First-principles data

zinc-blende SiGe, silicon self-interstitial, an ordered alloy, charge -1, spin 1/2, about C1 symmetry, nucleus: Si with 1 Si at 2.37 Å and 3 Ge at 2.41 to 2.42 Å, 2.92 Å from the atom with the most spin
functional: DD-PBE0 on HSE06 geometries
remark: the state is in doubt; probably depends on the cell's size; the isotropic part lacks core polarization
isotropic hyperfine constant a(²⁹Si): -116 MHz
A_dip(²⁹Si) (A∥ = A_iso + 2A_dip): -2.44 MHz

clean Co(0001), ordered monolayer of the phosphonic acid C6H7O3P (R-PO(OH)2 → RPO3* + H2, R = phenyl), molecules packed at 3.17 per nm², 1 to a cell
functional: rev-vdW-DF2
remark: this kind of calculation missed its lab check; such changes were mostly too negative
work function change upon coating: -1.64 eV